Calculated properties

* As6 Bi1 K3 Se12 (P-3), neutral H interstitial, 44-atom simulation cell: r2SCAN net spin moment of the cell 1 μB, largest spin moment on one atom 0.226 μB
* epsilon-indium monoselenide, Nb-on-Se substitution (site 2 of 2), substituted fraction x = 1/16: rVV10 (remark: doubtful: the moment doesn't fit the electron count, so bands are partly filled on this k-mesh) net spin moment of the cell 0.778 μB, largest spin moment on one atom 0.247 μB